{"formula": "4H-SiC", "sg": "P63mc", "case": "Sn on Si's site, 4H polytype, hexagonal (h) Si site, neutral, averaged over directions", "xc": "HSE06 (partly with r2SCAN force constants) + T-matrix and Boltzmann transport", "remark": "the same calculation in r2SCAN missed its lab check; from a small supercell, whose images affect the defect strongly", "κ_lat(300 K) at a defect concentration of 1×10¹⁷ cm⁻³ [W m⁻¹ K⁻¹]": 466, "lattice thermal conductivity (LTC) with 1 × 10^18 defects/cm^3 at T = 300 K [W m⁻¹ K⁻¹]": 430, "phonon contribution to the thermal conductivity at 300 K with 1 × 10¹⁹ defects per cm³ [W m⁻¹ K⁻¹]": 328, "lattice contribution to the thermal conductivity at 300 K with 1 × 10²⁰ defects per cm³ [W m⁻¹ K⁻¹]": 175}